Calculated properties

| crystal | space group | method | result |
|---|---|---|---|
| PdFe5B2 (palladium iron boride) | Immm, #71 | MACE-MPA-0 (machine-learned potential) | lowest zone-center optical phonon frequency (negative if imaginary) 106.2 cm-1 |
| RuPt4NiAl4 intermetallic | Amm2, #38 | HSE12s | density of states N(E) averaged over approximately E_F ± 0.2 eV 0.276 states/eV per atom; degree of spin polarisation around E_F -8.62 %; largest single-site spin moment (m_max) 1.131 μ_B |